| Formula | System | Method | Remark | Result |
|---|---|---|---|---|
| underdense amorphous InGaZnO<sub>4</sub> of density 5.53 g/cm³ | O atom (neighbours Ga at 1.88 Å (which has 4 O), Ga at 1.89 Å (5 O), Ga at 1.93 Å (5 O)), pristine, quenched model 7, 1 eV broadening, energies calibrated against the measured ZnO peak | LAK with a full core hole on r2SCAN geometries | such values missed their lab check; a learned potential made the glass | onset of the O K-edge absorption (where the cross-section reaches 0.25 Mb) 532.79 eV; centroid of the O K-edge absorption (over 528 to 548 eV) 538.82 eV; peak energy of the O K-edge absorption (1st of 2 peaks) 534.8 eV; peak energy of the O K-edge absorption (2nd of 2 peaks) 539.2 eV |
| amorphous Ga-Zn mixed oxide with a molar Ga-to-Zn ratio of 1:5 | O atom (neighbours Zn at 1.94 Å (which has 4 O), Zn at 1.97 Å (5 O), Zn at 1.99 Å (4 O), Zn at 2.06 Å (4 O)), pristine, quenched model 6, 1 eV broadening, energies calibrated against the measured ZnO peak | r2SCAN with half a core hole | such values missed their lab check; a learned potential made the glass | onset of the O K-edge absorption (where the cross-section reaches 0.25 Mb) 532.26 eV; centroid of the O K-edge absorption (over 528 to 548 eV) 538.71 eV; peak energy of the O K-edge absorption (1st of 4 peaks) 535.7 eV; peak energy of the O K-edge absorption (2nd of 4 peaks) 538.0 eV; peak energy of the O K-edge absorption (3rd of 4 peaks) 540.3 eV; peak energy of the O K-edge absorption (4th of 4 peaks) 545.8 eV |
| amorphous Ga-Zn mixed oxide with a molar Ga-to-Zn ratio of 2:1 | O atom (neighbours Ga at 1.84 Å (which has 4 O), Ga at 1.88 Å (5 O), Zn at 1.97 Å (4 O)), pristine, quenched model 2, 1 eV broadening, energies calibrated against the measured ZnO peak | r2SCAN with a full core hole | such values missed their lab check; a learned potential made the glass | onset of the O K-edge absorption (where the cross-section reaches 0.25 Mb) 532.43 eV; centroid of the O K-edge absorption (over 528 to 548 eV) 538.72 eV; peak energy of the O K-edge absorption (1st of 2 peaks) 534.3 eV; peak energy of the O K-edge absorption (2nd of 2 peaks) 544.9 eV |
| amorphous In-Ga oxide (In:Ga = 2:1) | O atom (neighbours Ga at 1.90 Å (which has 5 O), In at 2.03 Å (4 O), In at 2.04 Å (5 O)), defect-free, quenched sample 1, 1 eV broadening, energy scale calibrated to ZnO's measured peak | r2SCAN with a full core hole | such values missed their lab check; a learned potential made the glass | onset of the O K-edge absorption (where the cross-section reaches 0.25 Mb) 531.84 eV; centroid of the O K-edge absorption (over 528 to 548 eV) 538.87 eV; peak energy of the O K-edge absorption (1st of 4 peaks) 533.2 eV; peak energy of the O K-edge absorption (2nd of 4 peaks) 538.0 eV; peak energy of the O K-edge absorption (3rd of 4 peaks) 541.5 eV; peak energy of the O K-edge absorption (4th of 4 peaks) 546.6 eV |